First-principles data

compound, space group, method, formation enthalpy [eV atom⁻¹]
monoclinic Mg₂MnCl₆, "C2/m, monoclinic", rVV10, -1.81